DFT results

## Ta3MnRu2 (P4/mmm)
HISS results
theoretical band gap: 0.00 eV